luzonite-type InGa₃N₄ | GGA-PBE | isotropic aggregate V_S: 3.711 km/s | Debye temperature derived from elastic moduli: 525.9 K
MgCdZn₂Si₂O₈ (space group C2) | MACE-MPA-0+D3(BJ) (machine-learned potential) (remark: doubtful: it relaxed to a cell whose proportions differ from the given one's by over 8%) | isotropic aggregate V_S: 2.638 km/s | Debye temperature derived from elastic moduli: 387.5 K
Zn₂Cd₃SSe₂Te₂ (space group Cm) | Stillinger-Weber (force field) | isotropic aggregate V_S: 2.189 km/s | Debye temperature derived from elastic moduli: 242.0 K
Sn₇Ge (space group P4̄3m) | PET-OMAD-S (machine-learned potential) | isotropic aggregate V_S: 1.808 km/s | Debye temperature derived from elastic moduli: 187.1 K
Hf₄Zr₂C₅N (space group Cm) | PET-OMat-S (machine-learned potential) | isotropic aggregate V_S: 4.009 km/s | Debye temperature derived from elastic moduli: 566.9 K
Ba₃SrSn₄O₁₂ (space group Pmm2) | rigid-ion Morse (force field) (remark: doubtful) | isotropic aggregate V_S: 3.631 km/s | Debye temperature derived from elastic moduli: 499.3 K
Si₆Sn₃GeC₂ (space group P3) | PET-MAD-S 1.6 (machine-learned potential) | isotropic aggregate V_S: 3.636 km/s | Debye temperature derived from elastic moduli: 448.2 K
Se2SiO6 (space group P21/c) | DFT-LDA | isotropic aggregate V_S: 2.949 km/s | Debye temperature derived from elastic moduli: 420.1 K